Computed values

## ferroelectric orthorhombic hafnium oxide, nearest-neighbor H_i–Ta_Hf pair, charge state -1, C1 symmetry
HSE06 at r2SCAN's lattice results
bond length H-Ta (at the defect): 1.812 Å